Task: estimate the HSEsol result for an ultrathin sheet of Zr2Ti2Te5Se3 (remark: doubtful: it includes the strain energy of another functional's geometry).
Answer: ΔE_mix vs. isostructural 2D ZrTiSe4 and 2D ZrTiTe4 4.619 meV per atom

Q: What does r2SCAN+SOC give for an ultrathin sheet of ZrTiTe2Se2 (remark: doubtful: it includes the strain energy of another functional's geometry)?
A: The ΔE_mix vs. isostructural 2D ZrTiSe4 and 2D ZrTiTe4 is 14.68 meV per atom.

Q: What does DFT (PBEsol) give for an ultrathin sheet of ZrTiTe3Se?
A: The ΔE_mix vs. isostructural 2D ZrTiSe4 and 2D ZrTiTe4 is 3.596 meV per atom.